Calculated properties

Compound; Symmetry; System; Method; Remark; Result
quartz (SiO2); #154; V_Si-P_Si pair, overall spin moment 1 μB when the defect charge is -2, 0 μB when it is -3, metastable arrangement when it is -3; DFT-r2SCAN; "one charge is never the lowest (negative U); an unsure charge correction; such energies were too low in their lab check"; "vertical emission energy for radiative electron capture at charge state -2 0.28 eV; vertical absorption energy for exciting an electron from the defect at charge -3 to the conduction band 3.20 eV; vertical emission energy for recombination of a valence band hole with the defect in charge state -3 3.41 eV; vertical photoionization energy for hole emission from charge state -2 6.33 eV"
polar orthorhombic (Pca21) HfO2 with Y on 6.25% of the cation sites and compensating vacancies on 1.56% of the O sites; -; clamped to the polar phase's (111) plane at +1% biaxial strain, in its own lowest orientation, one quasi-random Hf30Y2O63 cell; DFT (LDA); not checked against measurements; film energy relative to the polar orthorhombic phase (Pca2_1) film 0.0 meV per formula unit